Calculated properties

At the DFT (r2SCAN) level, Mn₃RuTi₂ (P6₃/mmc) shows a product of resistivity and electron mean free path along the least favourable axis of 36.4 ×10⁻¹⁶ Ω m².
At the DFT (r2SCAN) level, Cl₈InNa₆ (Fm3̄m) shows a volume of 23.9 Å3/atom.
According to hybrid DFT (HSE06), Ag₂HgNpO₆ (P1̄) has a size of the largest magnetic moment inside any silver atomic sphere of 0.22 μ_B and a size of the largest magnetic moment inside any oxygen atomic sphere of 0.20 μ_B.
At the DFT (r2SCAN) level, B₂GdOs (Pnma) shows a J_s of 1.59 T and a spin polarisation P(E_F) of -4 %.